bare AlN(10-10), surface Al atom (bonded to 3 N, and to Cl of the adsorbate; 0.1 Å below the adsorbate-free surface's top heavy atom; one of 3 alike) beside reacted Si2Cl6 (split into Cl4Si2 (on Al and N) and 2 × Cl (on Al)), coverage 1.08 per nm²; r2SCAN on r2SCAN+rVV10 geometries (remark: other products may be lower); Bader charge of Al (ground state): 2.38 e; Bader charge of Al (with the core hole, counting its charge): 2.60 e; range of the initial-state Al 2p3/2 shifts over the like atoms (highest less lowest): 0.56 eV
hexagonal La2O3 (P-3m1, No. 164), H interstitial adjacent to an Al atom occupying a La lattice site, charge +1, atom: Al with 4 O at 1.79 to 1.80 Å, part of the defect; r2SCAN; Bader charge of Al (ground state): 2.45 e
α-Al2O3 (R-3c, No. 167), La atom occupying an Al lattice site adjacent to a C atom occupying an Al lattice site, charge +1, atom: Al with 6 O at 1.79 to 2.25 Å, 3.1 Å from the defect; r2SCAN; Bader charge of Al (ground state): 2.50 e; change in the Bader charge of Al (from the perfect crystal): -0.01 e